Simulation summary

According to r²SCAN+rVV10, one Ne atom in low-density amorphous SiO$_{2}$ (static geometry at the minimum-energy site of one simulation cell, centre 3.05 Å from the closest atom of the guest-free glass, closest contact Ne···O = 3.06 Å) (remark: the glass is a bond-switching model) has a harmonic vibrational frequency of the guest's highest mode with the glass atoms frozen of 50 cm-1, a 2nd highest harmonic frequency from the guest-only partial Hessian of 50 cm-1 and a 3rd highest harmonic frequency of the guest (host atoms fixed) of 30 cm-1.